DFT results

compound  symmetry  theory  mean atomic volume [A^3/atom]
K2TeI3Br  Fmm2  HSE06  44.2
In₃AlSb₄  P3m1  PBEsol  33.2
Ta3CSe3  R-3  vdW-DF3-opt2  18.3
Mg₂Ge  P-62m  LDA  19.7